Computed values

* HfSiO4(100)/ZrSiO4(100) junction: r2SCAN+rVV10 W_sep 2.67 J m⁻², closest atomic contact across the interface 2.11 Å, interface dipole 0.0359 eV
* CF/GaTe bilayer: HSE06 with r2SCAN's spin-orbit shift computed band gap of GaTe 2.11 eV, computed band gap of CF 4.91 eV
* InN(11-20)/InGaN2(100) [wurtzite (11-20)]: r2SCAN+rVV10 with HSE06 band edges valence band step from InGaN2 to InN 0.0675 eV, conduction band step from InGaN2 to InN -0.842 eV
* Ti5O (space group C2/c, monoclinic): r²SCAN (remark: the crystal is unstable) energy liberated by reaction with solid Al 1.21 eV per Al atom
* Bi4Se3(0001)/CaAg(001) junction: r2SCAN+rVV10 W_sep 1.75 J m⁻², closest atomic contact across the interface 2.65 Å, work function of Bi4Se3 minus that of CaAg 1.88 eV
* MnTe(10-10)/BaCu2S2(100), fit 2: r2SCAN+rVV10 with HSE06 band edges valence band step from BaCu2S2 to MnTe 0.162 eV, conduction band step from BaCu2S2 to MnTe -0.804 eV
* ZnWO4(110)/Se(10-10) junction: r2SCAN+rVV10 W_sep 0.309 J m⁻², closest atomic contact across the interface 2.57 Å, interface dipole 0.869 eV
* GeSn (Sn content 9.375%)–MgS heterointerface grown on GaAs(110): HSE06 + SOC (remark: this method failed a lab check: barrier for electrons) conduction band step from Ge0.90625Sn0.09375 to MgS 0.655 eV
* F-43m CdTe(111)B on P21 Te2O5(100): r2SCAN+rVV10 with HSE06 band edges valence band step from Te2O5 to CdTe 1.85 eV, conduction band step from Te2O5 to CdTe -0.190 eV
* In0.5625Ga0.4375As0.6875Sb0.3125–In0.25Al0.5Ga0.25As0.1875Sb0.8125 heterointerface grown on In0.6875Ga0.3125As(001): HSE06 + SOC conduction band step from In0.5625Ga0.4375As0.6875Sb0.3125 to In0.25Al0.5Ga0.25As0.1875Sb0.8125 0.947 eV, valence band step from In0.25Al0.5Ga0.25As0.1875Sb0.8125 to In0.5625Ga0.4375As0.6875Sb0.3125 -0.123 eV, computed band gap of In0.5625Ga0.4375As0.6875Sb0.3125 0.307 eV, computed band gap of In0.25Al0.5Ga0.25As0.1875Sb0.8125 1.13 eV
* TaO2(100)/CuGaSe2(103) junction: r2SCAN+rVV10 (remark: this method failed a lab check: work of separation) W_sep 0.798 J m⁻²
* P21/c Ag2SiS3(001) on P4mm BaTiO3(100): r2SCAN+rVV10 with HSE06 band edges valence band step from BaTiO3 to Ag2SiS3 2.04 eV, conduction band step from BaTiO3 to Ag2SiS3 1.26 eV